DFT results

With transition-state theory on ωB97M-V//r²SCAN+rVV10, we obtain for the reaction O-[C8H11O2Si]* + Ru(EtCp)2 → O-Ru(EtCp)* + [C8H11O2Si]EtCp (Ru(EtCp)2 = bis(ethylcyclopentadienyl)ruthenium) at a full inhibitor layer of trimethoxy(phenyl)silane (bound by SiPh(OMe)3 + H* → SiC8H11O2* + CH4O; 2.1 per nm²) on amorphous SiO2 surface bearing 4.1 OH groups per nm² (1.45 nm² cell, gas at 10 Pa) (remark: not checked against measurements; a higher saddle may lie on the way; from a constrained structure, not a true saddle; one patch of a glass that a learned potential made; the separated products may be too high; the slab has a lower form; with estimated vibrations) a log10 of the net rate per site in s⁻¹ at 150 °C, ignoring competing reactions of -41.5, a log10 of the net rate per site in s⁻¹ at 250 °C, ignoring competing reactions of -34.0 and a log10 of the net rate per site in s⁻¹ at 350 °C, ignoring competing reactions of -29.1.